First-principles data

crystal & symmetry & case & theory & remark & result & measured \\
\hline
CaRu4Sn6 & I-42m & (001) surface, 14.7 Å film & HSE06 & - & calculated electronic band gap 0.00 eV & - \\
ZrCoCu2 & I4/mmm & (100) surface, 3.6 Å film & HSE06 & doubtful: it includes the strain energy of another functional's geometry & specific surface energy 1.87 J/m² & - \\
MgNi2Cu3 & R-3m & (0001)-oriented surface, d_slab = 18.8 Å & r2SCAN & - & mean nearest-neighbour distance 2.487 angstrom; separation of the film's two opposite outermost atomic planes 17.49 angstrom; minimum nearest-neighbour distance 2.429 angstrom & - \\
Y2CoZn & Fm-3m & (110) surface, 12.0 Å film & r2SCAN+rVV10 & doubtful: it includes the strain energy of another functional's geometry & specific surface energy 1.37 J/m² & - \\
pyrite-type GeN2 & - & (001)-oriented surface, d_slab = 11.7 Å & HSE06 & - & electron affinity (EA) 3.07 eV & - \\
Hf3NbAl8 & Cm & - & OFR2 & - & near-Fermi-level density of states (DOS, window half-width ≈ 0.4 eV) 0.414 states/eV per atom & - \\
V15SiAl8C8 & P3m1 & - & HSE06 & - & near-Fermi-level density of states (DOS, window half-width ≈ 0.4 eV) 0.400 states/eV per atom & - \\
hafnium triselenide & P21/m & Pt_Se (site 1 of 3), 1/24 substitution & HSE06+D3(BJ) & - & calculated widest gap in the density of states around E_F 0.732 eV; calculated energy gap between occupied and unoccupied states 0.732 eV & undoped HfSe3 (ZrSe3 type, P21/m): optical gap = 1.02 eV (diffuse reflectance spectroscopy) \\
Ca2NiSn2 & C2/m & - & HSE06 & - & near-Fermi-level density of states (DOS, window half-width ≈ 0.4 eV) 0.403 states/eV per atom & - \\
LaPt2Zn3 & P6/mmm & Ni_Zn, 1/18 substitution & SevenNet-0 (machine-learned potential) & - & substitution energy E_sub 0.37 eV & - \\
AgZnInTe3 & Cm & (010)-oriented surface, d_slab = 8.9 Å & vdW-DF3-opt1 & - & electron affinity (EA) 4.16 eV & - \\
ScRhCu2 & I4/mmm & - & r2SCAN & - & length of lattice vector a 3.685 angstrom; unit-cell parameter c 8.251 angstrom; density 8.150 g/cm3; mean nearest-neighbour distance 2.606 angstrom; minimum nearest-neighbour distance 2.606 angstrom & - \\
Hf2Zr3C2N3 & I4/mmm & - & PET-OMat-S (machine-learned potential) & - & atomic volume 12.3 Å³ per atom & - \\
Cr2Mn3Al & P4/mmm & (110)-oriented surface, d_slab = 5.9 Å & PBEsol & doubtful & mean nearest-neighbour distance 2.379 angstrom; separation of the film's two opposite outermost atomic planes 4.610 angstrom; minimum nearest-neighbour distance 2.312 angstrom & - \\
Sc2Zr3Zn2 & R3m & (11-20)-oriented surface, d_slab = 11.9 Å & HSE06 & - & E_vac − E_F 3.80 eV & - \\
thenardite-type cadmium orthosilicate & - & (001)-oriented surface, d_slab = 8.9 Å & r2SCAN & - & specific surface energy 0.97 J/m² & - \\
Y2ScAlN4 & C2/m & (010)-oriented surface, d_slab = 4.9 Å & PET-MAD-S 1.6+D3(BJ) (machine-learned potential) & - & specific surface energy 2.73 J/m² & - \\
Sc2ZrIr9 & P4/mmm & N_i^0, 24-atom supercell, referenced to the pure elements & N12 & doubtful: it includes the strain energy of another functional's geometry & formation enthalpy 0.86 eV & - \\
Ba2TiMoO6 & Fm-3m & V_Ti^0, 40-atom supercell, referenced to the pure elements & vdW-DF3-opt2 & - & formation enthalpy 5.32 eV & - \\
Mo2Pd3 & - & slab model of the (001) surface, roughly 10 Å in thickness, a {100} face of the cubic parent, outermost palladium substituted with platinum & vdW-DF3-opt1 & - & calculated electronic band gap 0.00 eV & - \\
MgLa4Co & F-43m & - & OFR2 & - & near-Fermi-level density of states (DOS, window half-width ≈ 0.4 eV) 1.151 states/eV per atom & - \\
Mn8FeCoPt6 & Fmmm & - & vdW-DF2 & not the ground state & total magnetic moment per atom 2.11 μB/atom & - \\
Ba2AgAuSb2 & P-6m2 & Ag_Ba^0, cell size N_atoms = 24 & HSE06 & - & near-Fermi-level density of states (DOS, window half-width ≈ 0.4 eV) 0.134 states/eV per atom & - \\
ZrTiSe4 & P2/m & - & HSE06 & doubtful: the average over energy may be far from the value at the Fermi level itself, and can even change the other way & near-Fermi-level density of states (DOS, window half-width ≈ 0.4 eV) 0.052 states/eV per atom & - \\